Compound	Case	Method	Remark	Segregation energy from an interstitial site in bulk NiAl (negative if bound) [eV]
F interstitial solute at the Sigma 5 (210) symmetric tilt grain boundary with tilt axis [001] in CsCl-type NiAl	minimum-energy interstitial configuration, one solute per 0.73 nm²	DFT (r2SCAN)	not checked against measurements	-2.04